Computed values

We ran r²SCAN+rVV10 on La8P3Se4S in R-3m and found that its volume is 27.6 Å³/atom. We ran DFT-r2SCAN on RbGaH2AsO4F3 in C2/c and found that its energy above hull is 0.0 meV/atom, its cohesive energy is 4.08 eV/atom and its density is 3.66 g/cm³. When NH$_4$AgMoS$_4$ in #82 is calculated with r²SCAN+rVV10, the electron mass (in the ab plane) is 1.9 m_e and the electron mass (along c) is 2.8 m_e. When Ge$_{14}$Si$_{17}$P in #6 is calculated with DFT-r2SCAN, the energy of formation is 0.02 eV/atom. We ran DFT-r2SCAN on TaLaN$_3$ in #12 and found that its mean Bader basin volume (La) is 20.6 Å³, its mean Bader basin volume (Ta) is 12.2 Å³ and its mean Bader basin volume (N) is 15.8 Å³. When CaLaCu2Ge4 in Amm2 is calculated with DFT-r2SCAN, the nearest neighbours (Cu–Ge) is 2.37 Å, the nearest neighbours (Ca–Ge) is 3.21 Å and the nearest neighbours (La–Ge) is 3.22 Å. When Pt$_6$MgSc in #123 is calculated with DFT-r2SCAN, the states at the Fermi level per eV per atom of its element (Sc 3d) is 0.34 and the states at the Fermi level per eV per atom of its element (Pt 5d) is 0.84. When Ni5SnS in P4/mmm is calculated with DFT-r2SCAN, the width of hyperbolic range is 0.00 eV and the mean interband ε2 from 800 to 2500 nm is 37. When Y3Mg2Cu3 in P63/mcm is calculated with DFT-r2SCAN, the nearest neighbours (Y–Cu) is 2.81 Å and the nearest neighbours (Mg–Mg) is 2.84 Å. When SrAu2Br8 in I422 is calculated with DFT-r2SCAN, the r2SCAN gap without the coupling is 0.88 eV. We ran r²SCAN+rVV10 on InScZnTe$_3$ in #62 and found that its mean Bader charge (Zn) is 0.49 e, its mean Bader charge (Sc) is 1.69 e, its mean Bader charge (In) is 0.60 e and its mean Bader charge (Te) is -0.92 e. When RbTlNiCl6 in P312 is calculated with r²SCAN+U+rVV10, the quadrupole coupling size (Cl) is 23.2 MHz and the highest NQR line (Cl) is 12.7 MHz.